DFT results

When an F atom (bonded to Si; accepting an H bond from O; one of 2 alike) of intact adsorbed SiF2 on hydroxylated α-Al2O3(0001), with 15.3 bridging OH per nm² (coverage 0.73 per nm²) is calculated with r2SCAN ΔSCF on r2SCAN+rVV10 geometries (remark: not checked against measurements), the core-level F 1s binding-energy shift (relative to F bonded to Si in gaseous SiF2) is -3.25 eV, the initial-state part of the F 1s shift (relative to F bonded to Si in gaseous SiF2) is -1.95 eV and the final-state (screening) part of the F 1s shift (relative to F bonded to Si in gaseous SiF2) is -1.30 eV.